CdIn2SeS3 (Imm2) was studied in HSE06, where its theoretical minimum vertical gap between the valence and conduction bands equals 1.77 eV and its theoretical band-gap energy (incl. SOC) equals 1.72 eV.
Within r2SCAN, Mo2V (C2/m) is found to have a crystal density of 9.09 g/cc, an energy relative to competing phases of 8 meV atom⁻¹, an E_coh per atom of 5.43 eV/atom and a density of states at the Fermi level of 0.54 per eV per atom.
Within HSE06, AlAs3Sr3 (Cmce) is found to have a theoretical minimum vertical gap between the valence and conduction bands of 1.59 eV and a theoretical band-gap energy (incl. SOC) of 1.52 eV.
Within r2SCAN, CSc4Sn2 (I4/mmm) is found to have a ΔHf of -0.85 eV/atom.